Q: What does optB88-vdW give for Li2PbNAs [#123] (+0.5% biaxial strain in the (001) plane)?
A: The frequency of the lowest Γ-point optical mode (negative values denote imaginary frequencies) is -47.37 1/cm.

Q: What does PBE give for Ge5Si [#156]?
A: The frequency of the lowest Γ-point optical mode (negative values denote imaginary frequencies) is 56.46 1/cm.

Task: estimate the PBE result for TaSiC2 [#186].
Answer: frequency of the lowest Γ-point optical mode (negative values denote imaginary frequencies) 56.37 1/cm

Q: What does rev-vdW-DF2 give for IrTe2 [#164]?
A: The frequency of the lowest Γ-point optical mode (negative values denote imaginary frequencies) is 116.8 1/cm.